Calculated properties

We ran r²SCAN on ScMoRe [Imma] and found that its ρ_calc is 10.28 g/cm^3, its E_coh is 5.93 eV/atom and its DOS(EF) is 0.58 per eV per atom.

We ran r²SCAN on BaCuAs [P63/mmc] and found that its ρ_calc is 6.08 g/cm^3, its formation energy with respect to competing phases is -38 meV atom⁻¹, its E_coh is 3.84 eV/atom and its DOS(EF) is 0.059 per eV per atom.

We ran r²SCAN on CaNiIn2 [Cmcm] and found that its ρ_calc is 6.40 g/cm^3, its formation energy with respect to competing phases is 2 meV atom⁻¹, its E_coh is 3.33 eV/atom and its DOS(EF) is 0.46 per eV per atom.

We ran r²SCAN on Cu₂MgO₄ [Fd3̄m, #227] and found that its ρ_calc is 5.01 g/cm^3, its formation energy with respect to competing phases is 24 meV atom⁻¹ and its E_coh is 4.25 eV/atom.

We ran PBE on Na₃Au [P6₃/mcm, #193] and found that its ρ_calc is 3.47 g/cm^3, its E_coh is 1.71 eV/atom and its DOS(EF) is 0.40 per eV per atom.

When Na₂BaS₂ [P3̄m1, #164] is calculated with r²SCAN, the ρ_calc is 3.04 g/cm^3, the formation energy with respect to competing phases is 5 meV atom⁻¹ and the E_coh is 3.75 eV/atom.

We ran r²SCAN on KRuO₃ [Pm3̄m, #221] and found that its ρ_calc is 5.35 g/cm^3 and its E_coh is 4.50 eV/atom.

We ran PBE on B2 HoMg and found that its ρ_calc is 5.84 g/cm^3, its formation energy with respect to competing phases is -10 meV atom⁻¹ and its DOS(EF) is 1.39 per eV per atom.

We ran r²SCAN on YRu₂As₂ [I4/mmm, #139] and found that its ρ_calc is 8.39 g/cm^3, its formation energy with respect to competing phases is 75 meV atom⁻¹, its E_coh is 5.28 eV/atom and its DOS(EF) is 0.41 per eV per atom.

When Nd₂SnS₅ [Pbam, #55] is calculated with r²SCAN, the ρ_calc is 5.33 g/cm^3 and the formation energy with respect to competing phases is -15 meV atom⁻¹. In the lab, it shows a density of 5.504 g/cm³ (orthorhombic, calculated from X-ray cell).

We ran r²SCAN on Ru2ReGa [Fm-3m] and found that its ρ_calc is 13.46 g/cm^3, its formation energy with respect to competing phases is 241 meV atom⁻¹ and its E_coh is 5.72 eV/atom.

We ran r²SCAN on BaZn2N2 [I41/amd] and found that its ρ_calc is 5.37 g/cm^3, its formation energy with respect to competing phases is 57 meV atom⁻¹ and its E_coh is 3.29 eV/atom.